Computed values

[r²SCAN] monoclinic Cu2CdSiTeSe3 [Cm, no. 8]: ion-clamped dielectric constant (r²SCAN) = 9.11
[r²SCAN] rhombohedral C5N4 [R3c, no. 161]: ion-clamped dielectric constant (r²SCAN) = 2.53